* PbGe in No. 156, Pb-site Bi (Bi_Pb) (site 1 of 3), 1 of 12 replaced: PBE density of electronic states g(E) within roughly 0.4 eV on either side of the Fermi level 0.442 states/eV per atom
* ZrN in No. 194, (10-10) surface plane, thickness t = 8.2 Å: r2SCAN density of electronic states g(E) within roughly 0.2 eV on either side of the Fermi level 0.373 states/eV per atom
* Zn4SSe2Te in No. 156, (11-20) surface plane, thickness t = 6.1 Å: r2SCAN+rVV10 EA 3.45 eV
* KCu3S2 in No. 12, (100) surface plane, thickness t = 19.8 Å: PBEsol ionisation energy 3.46 eV
* Hf2TiCN2 in No. 164, Ti-site Sn (Sn_Ti), 1 of 4 replaced: revTPSS density of electronic states g(E) within roughly 0.4 eV on either side of the Fermi level 0.350 states/eV per atom
* ordered Mg0.4Zn0.6O in No. 44, O-site N (N_O) (next to 3 Mg and 1 Zn), 10% N doping: r2SCAN lattice parameter a 3.246 angstrom, length of lattice vector b 16.20 angstrom, cell parameter along the c axis 4.557 angstrom, average distance from the impurity site to the 4 nearest atoms 2.029 angstrom, change in cell volume per atom 1.177 %
* PbGe3STe3 in No. 6: GLLB-SC (remark: doubtful) electron effective mass 0.50 m0
* Nb3B2 in P4/mbm: LDA density of electronic states g(E) within roughly 0.4 eV on either side of the Fermi level 0.322 states/eV per atom
* fcc Ni, substitutional Pd atom (Pd_Ni), 1 of 27 replaced: PBE ΔE_sub 0.24 eV
* BaPbAlTaO6 in No. 119, O-site N (N_O), 1 of 18 replaced: PBEsol lattice parameter a 5.565 angstrom, cell parameter along the c axis 7.947 angstrom, average distance from the impurity site to the 2 nearest atoms 2.020 angstrom, change in cell volume per atom 0.450 %
* rock-salt TiN: PBEsol density of electronic states g(E) within roughly 0.4 eV on either side of the Fermi level 0.403 states/eV per atom
* ZrO2 in P42/nmc, (100) surface, 7.1 Å film: LDA calculated minimum direct band gap 3.384 eV; vs expt.: ZrO2 (tetragonal, P42/nmc): smallest direct gap = 5.87 eV (film, nanostructure, 5 nm layers in Al2O3 nanolaminate, Al2O3 absorption subtracted, optical transmission and reflection)